First-principles data

[LAK on r2SCAN geometries] amorphous gallium-zinc oxide (1:1 Ga:Zn), Ga atom (neighbours O at 1.82, 1.83, 1.84 and 1.88 Å; nearest metal Zn at 2.99 Å; 4.72 Å from the defect) at an O vacancy (charge +1; the missing O was bonded to 3 Ga; nearest metals Ga at 1.8 Å, Ga at 2.0 Å, Ga at 2.1 Å, Zn at 3.3 Å and Zn at 3.6 Å) (remark: not checked against measurements; a learned potential made the glass; the isotropic part lacks core polarization; this form is never the stable one in HSE06): ⁶⁹Ga isotropic HFC constant = 64.8 MHz, smallest-magnitude principal value of the ⁶⁹Ga hyperfine tensor = 62.0 MHz, principal ⁶⁹Ga hyperfine coupling constant of intermediate magnitude = 62.2 MHz, largest-magnitude principal component of the gallium-69 hyperfine interaction = 70.2 MHz
[HSE06 on r2SCAN geometries] amorphous In-Ga-Zn oxide (In:Ga:Zn = 1:3:6), Ga atom (neighbours O at 1.81, 1.84, 1.87 and 1.88 Å; nearest metal Zn at 2.89 Å; 2.83 Å from the defect) at interstitial H (charge 0; as H on metal; nearest metals Zn at 1.7 Å, Zn at 1.7 Å, Ga at 2.8 Å, Zn at 2.8 Å and Zn at 3.1 Å) (remark: a learned potential made the glass; the structure isn't a minimum in HSE06; this method's Ga and In couplings were 30 to 70% too small in two measured radicals; the isotropic part lacks core polarization; this form is never the stable one in HSE06): ⁶⁹Ga isotropic HFC constant = -32.1 MHz, smallest-magnitude principal value of the ⁶⁹Ga hyperfine tensor = -31.6 MHz, principal ⁶⁹Ga hyperfine coupling constant of intermediate magnitude = -32.0 MHz, largest-magnitude principal component of the gallium-69 hyperfine interaction = -32.6 MHz
[HSE06 on r2SCAN geometries] a-InGaZnO4 (cooling rate 270 K/ps), Ga atom (neighbours O at 1.81, 1.83, 1.89 and 1.93 Å; H at 2.04 Å; nearest metal Zn at 3.13 Å; 2.04 Å from the defect) at interstitial H (charge 0; as H on metal; nearest metals Zn at 1.8 Å, Ga at 2.0 Å, Zn at 2.7 Å, In at 3.1 Å and Ga at 3.1 Å) (remark: a learned potential made the glass; the structure isn't a minimum in HSE06; this method's Ga and In couplings were 30 to 70% too small in two measured radicals; the isotropic part lacks core polarization; this form is never the stable one in HSE06): ⁶⁹Ga isotropic HFC constant = -156 MHz, smallest-magnitude principal value of the ⁶⁹Ga hyperfine tensor = -145 MHz, principal ⁶⁹Ga hyperfine coupling constant of intermediate magnitude = -158 MHz, largest-magnitude principal component of the gallium-69 hyperfine interaction = -164 MHz
[LAK on r2SCAN geometries] amorphous Ga-Zn oxide (Ga:Zn = 1:2), Ga atom (neighbours O at 1.81, 1.84, 1.89 and 1.95 Å; nearest metal Zn at 2.79 Å; 4.02 Å from the defect) at an O vacancy holding one H (charge 0; as H on metal; the missing O was bonded to 1 Ga and 2 Zn; nearest metals Ga at 1.8 Å, Zn at 1.9 Å, Zn at 2.1 Å, Zn at 3.0 Å and Ga at 3.4 Å) (remark: not checked against measurements; a learned potential made the glass; the isotropic part lacks core polarization; this form is never the stable one in HSE06): ⁶⁹Ga isotropic HFC constant = -30.1 MHz, smallest-magnitude principal value of the ⁶⁹Ga hyperfine tensor = -28.8 MHz, principal ⁶⁹Ga hyperfine coupling constant of intermediate magnitude = -29.7 MHz, largest-magnitude principal component of the gallium-69 hyperfine interaction = -31.6 MHz
[r2SCAN meta-GGA] amorphous In-Ga-Zn oxide (In:Ga:Zn = 3:2:1), Ga atom (neighbours O at 1.85, 1.86 and 1.90 Å; nearest metal Ga at 3.03 Å; 2.02 Å from the defect) with the most spin in its sphere at an O vacancy holding two H (charge +1; as H2; the missing O was bonded to 2 In, 1 Ga and 1 Zn; nearest metals Ga at 2.0 Å, Zn at 2.6 Å, In at 2.8 Å, In at 3.1 Å and In at 3.6 Å) (remark: not checked against measurements; a learned potential made the glass; it may ionize in a larger cell; this method's Ga and In couplings were 30 to 70% too small in two measured radicals; the isotropic part lacks core polarization; this form is never the stable one in HSE06): ⁶⁹Ga isotropic HFC constant = 2702 MHz, smallest-magnitude principal value of the ⁶⁹Ga hyperfine tensor = 2627 MHz, principal ⁶⁹Ga hyperfine coupling constant of intermediate magnitude = 2631 MHz, largest-magnitude principal component of the gallium-69 hyperfine interaction = 2848 MHz
[HSE06 on r2SCAN geometries] amorphous gallium-zinc oxide (2:1 Ga:Zn), Ga atom (neighbours O at 1.84, 1.86, 1.94 and 2.13 Å; nearest metal Zn at 2.52 Å; 2.67 Å from the defect) at an O vacancy holding one H (charge 0; as H on metal; the missing O was bonded to 3 Ga; nearest metals Ga at 1.5 Å, Ga at 2.0 Å, Ga at 2.7 Å, Zn at 2.8 Å and Zn at 3.4 Å) (remark: not checked against measurements; a learned potential made the glass; this method's Ga and In couplings were 30 to 70% too small in two measured radicals; the isotropic part lacks core polarization; this form is never the stable one in HSE06): ⁶⁹Ga isotropic HFC constant = 1151 MHz, smallest-magnitude principal value of the ⁶⁹Ga hyperfine tensor = 1103 MHz, principal ⁶⁹Ga hyperfine coupling constant of intermediate magnitude = 1104 MHz, largest-magnitude principal component of the gallium-69 hyperfine interaction = 1248 MHz
[LAK on r2SCAN geometries] a-InGaZnO (In:Ga:Zn = 1:1:2), Ga atom (neighbours O at 1.82, 1.83, 1.85 and 1.88 Å; nearest metal Ga at 3.11 Å; 4.9 Å from the defect) at an O vacancy (charge +1; the missing O was bonded to 1 In, 1 Ga and 2 Zn; nearest metals Zn at 2.2 Å, Ga at 2.3 Å, In at 2.5 Å, Zn at 2.7 Å and Zn at 2.9 Å) (remark: not checked against measurements; a learned potential made the glass; the isotropic part lacks core polarization; this form is never the stable one in HSE06): ⁶⁹Ga isotropic HFC constant = 40.1 MHz, smallest-magnitude principal value of the ⁶⁹Ga hyperfine tensor = 38.1 MHz, principal ⁶⁹Ga hyperfine coupling constant of intermediate magnitude = 38.3 MHz, largest-magnitude principal component of the gallium-69 hyperfine interaction = 43.9 MHz
[LAK on r2SCAN geometries] a-InGaZnO (In:Ga:Zn = 5:1:6), Ga atom (neighbours O at 1.81, 1.84 and 1.85 Å; nearest metal In at 2.83 Å; 1.6 Å from the defect) at an O vacancy (charge +1; the missing O was bonded to 2 In and 1 Ga; nearest metals Ga at 1.6 Å, In at 2.0 Å, Zn at 3.2 Å, Zn at 3.3 Å and In at 3.3 Å) (remark: not checked against measurements; a learned potential made the glass; the isotropic part lacks core polarization; this form is never the stable one in HSE06): ⁶⁹Ga isotropic HFC constant = 663 MHz, smallest-magnitude principal value of the ⁶⁹Ga hyperfine tensor = 600 MHz, principal ⁶⁹Ga hyperfine coupling constant of intermediate magnitude = 603 MHz, largest-magnitude principal component of the gallium-69 hyperfine interaction = 786 MHz
[LAK on r2SCAN geometries] amorphous gallium-zinc oxide (5:1 Ga:Zn), Ga atom (neighbours O at 1.90, 1.92, 1.95, 1.96 and 2.09 Å; nearest metal Ga at 2.80 Å; 2.12 Å from the defect) at an O vacancy (charge +1; the missing O was bonded to 3 Ga and 1 Zn; nearest metals Ga at 1.7 Å, Ga at 2.1 Å, Ga at 2.1 Å, Zn at 2.7 Å and Ga at 3.5 Å) (remark: not checked against measurements; a learned potential made the glass; the isotropic part lacks core polarization; this form is never the stable one in HSE06): ⁶⁹Ga isotropic HFC constant = 25.3 MHz, smallest-magnitude principal value of the ⁶⁹Ga hyperfine tensor = 17.6 MHz, principal ⁶⁹Ga hyperfine coupling constant of intermediate magnitude = 18.8 MHz, largest-magnitude principal component of the gallium-69 hyperfine interaction = 39.4 MHz
[LAK on r2SCAN geometries] amorphous-phase Ga2O3, Ga atom (neighbours O at 1.85, 1.87 and 1.87 Å; nearest metal Ga at 2.66 Å; 1.19 Å from the defect) with the most spin in its sphere at an O vacancy holding one H (charge 0; as H on metal; the missing O was bonded to 3 Ga; nearest metals Ga at 1.2 Å, Ga at 1.8 Å, Ga at 2.5 Å, Ga at 3.1 Å and Ga at 3.2 Å) (remark: not checked against measurements; a learned potential made the glass; the isotropic part lacks core polarization; this form is never the stable one in HSE06): ⁶⁹Ga isotropic HFC constant = 2398 MHz, smallest-magnitude principal value of the ⁶⁹Ga hyperfine tensor = 2310 MHz, principal ⁶⁹Ga hyperfine coupling constant of intermediate magnitude = 2312 MHz, largest-magnitude principal component of the gallium-69 hyperfine interaction = 2571 MHz
[LAK on r2SCAN geometries] amorphous In-Ga oxide (In:Ga = 1:5), Ga atom (neighbours O at 1.82, 1.85, 1.86 and 1.89 Å; nearest metal Ga at 3.09 Å; 4.36 Å from the defect) at an O vacancy (charge +1; the missing O was bonded to 3 Ga; nearest metals Ga at 1.8 Å, Ga at 2.2 Å, Ga at 2.2 Å, Ga at 2.7 Å and Ga at 3.4 Å) (remark: not checked against measurements; a learned potential made the glass; the isotropic part lacks core polarization; this form is never the stable one in HSE06): ⁶⁹Ga isotropic HFC constant = 91.0 MHz, smallest-magnitude principal value of the ⁶⁹Ga hyperfine tensor = 88.0 MHz, principal ⁶⁹Ga hyperfine coupling constant of intermediate magnitude = 88.0 MHz, largest-magnitude principal component of the gallium-69 hyperfine interaction = 98.0 MHz
[r2SCAN meta-GGA] a-InGaZnO (In:Ga:Zn = 4:1:1), Ga atom (neighbours O at 1.80, 1.86 and 1.87 Å; nearest metal Zn at 3.00 Å; 2.33 Å from the defect) with the most spin in its sphere at an O vacancy holding one H (charge 0; as H on metal; the missing O was bonded to 2 In, 1 Ga and 1 Zn; nearest metals Zn at 2.0 Å, In at 2.3 Å, In at 2.3 Å, Ga at 2.3 Å and Ga at 3.3 Å) (remark: not checked against measurements; a learned potential made the glass; it may ionize in a larger cell; this method's Ga and In couplings were 30 to 70% too small in two measured radicals; the isotropic part lacks core polarization; this form is never the stable one in HSE06): ⁶⁹Ga isotropic HFC constant = 964 MHz, smallest-magnitude principal value of the ⁶⁹Ga hyperfine tensor = 917 MHz, principal ⁶⁹Ga hyperfine coupling constant of intermediate magnitude = 922 MHz, largest-magnitude principal component of the gallium-69 hyperfine interaction = 1052 MHz
[r2SCAN meta-GGA] amorphous indium-gallium oxide (1:2 In:Ga), Ga atom (neighbours O at 1.79, 1.84 and 1.91 Å; nearest metal Ga at 2.85 Å; 1.88 Å from the defect) with the most spin in its sphere at an O vacancy (charge +1; the missing O was bonded to 2 Ga; nearest metals Ga at 1.7 Å, Ga at 1.9 Å, Ga at 2.6 Å, In at 3.3 Å and In at 3.6 Å) (remark: not checked against measurements; a learned potential made the glass; this method's Ga and In couplings were 30 to 70% too small in two measured radicals; the isotropic part lacks core polarization; this form is never the stable one in HSE06): ⁶⁹Ga isotropic HFC constant = 1144 MHz, smallest-magnitude principal value of the ⁶⁹Ga hyperfine tensor = 1080 MHz, principal ⁶⁹Ga hyperfine coupling constant of intermediate magnitude = 1084 MHz, largest-magnitude principal component of the gallium-69 hyperfine interaction = 1268 MHz
[r2SCAN meta-GGA] amorphous In-Ga-Zn oxide (In:Ga:Zn = 2:3:1), Ga atom (neighbours O at 1.81, 1.81 and 1.84 Å; nearest metal In at 3.01 Å; 1.91 Å from the defect) with the most spin in its sphere at an O vacancy (charge +1; the missing O was bonded to 2 In and 2 Ga; nearest metals Ga at 1.9 Å, In at 2.0 Å, In at 2.6 Å, Ga at 2.7 Å and Zn at 3.0 Å) (remark: not checked against measurements; a learned potential made the glass; this method's Ga and In couplings were 30 to 70% too small in two measured radicals; the isotropic part lacks core polarization; this form is never the stable one in HSE06): ⁶⁹Ga isotropic HFC constant = 1148 MHz, smallest-magnitude principal value of the ⁶⁹Ga hyperfine tensor = 1088 MHz, principal ⁶⁹Ga hyperfine coupling constant of intermediate magnitude = 1092 MHz, largest-magnitude principal component of the gallium-69 hyperfine interaction = 1264 MHz
[LAK on r2SCAN geometries] a-InGaZnO (In:Ga:Zn = 1:3:2), Ga atom (neighbours O at 1.82, 1.84 and 1.89 Å; nearest metal Ga at 2.88 Å; 1.65 Å from the defect) with the most spin in its sphere at an O vacancy (charge +1; the missing O was bonded to 1 In and 3 Ga; nearest metals Ga at 1.6 Å, Ga at 1.8 Å, Ga at 2.3 Å, In at 2.4 Å and Ga at 3.2 Å) (remark: not checked against measurements; a learned potential made the glass; the isotropic part lacks core polarization; this form is never the stable one in HSE06): ⁶⁹Ga isotropic HFC constant = 656 MHz, smallest-magnitude principal value of the ⁶⁹Ga hyperfine tensor = 599 MHz, principal ⁶⁹Ga hyperfine coupling constant of intermediate magnitude = 608 MHz, largest-magnitude principal component of the gallium-69 hyperfine interaction = 760 MHz
[r2SCAN meta-GGA] a-InGaZnO (In:Ga:Zn = 1:2:1), Ga atom (neighbours O at 1.82, 1.88 and 1.92 Å; nearest metal Zn at 3.17 Å; 1.9 Å from the defect) with the most spin in its sphere at an O vacancy (charge +1; the missing O was bonded to 1 In, 1 Ga and 1 Zn; nearest metals Ga at 1.9 Å, Zn at 2.3 Å, In at 2.5 Å, Ga at 3.2 Å and Zn at 3.2 Å) (remark: not checked against measurements; a learned potential made the glass; this method's Ga and In couplings were 30 to 70% too small in two measured radicals; the isotropic part lacks core polarization; this form is never the stable one in HSE06): ⁶⁹Ga isotropic HFC constant = 2064 MHz, smallest-magnitude principal value of the ⁶⁹Ga hyperfine tensor = 2007 MHz, principal ⁶⁹Ga hyperfine coupling constant of intermediate magnitude = 2008 MHz, largest-magnitude principal component of the gallium-69 hyperfine interaction = 2176 MHz